Computed values

compound; symmetry; system; functional; remark; result
intermetallic Y6Ga2Al; P-62m; -; MACE-MPA-0 (machine-learned potential); -; "GH 17.96 GPa; E_Hill 48.15 GPa; single-crystal elastic constant C11 63.97 GPa; single-crystal elastic constant C12 48.31 GPa; single-crystal elastic constant C13 39.47 GPa; single-crystal elastic constant C33 71.71 GPa"
SnSi6C4Ge3; P1; B substituting for Si (site 1 of 6), 1 in 18; r²SCAN; -; ΔE_sub 1.55 eV
Pt4CuAg3Bi8; P-3m1; -; optB88-vdW; doubtful: it includes the strain energy of another functional's geometry; PtAgBi2–PtCuBi2 mixing energy (P-3m1 endmembers as reference) 9.399 meV/atom
intermetallic CaMgNi2In4 (010); Amm2; 8.4 Å film; GGA-PBEsol; -; D(E) averaged from about 0.2 eV below to about 0.2 eV above EF 0.576 states/eV per atom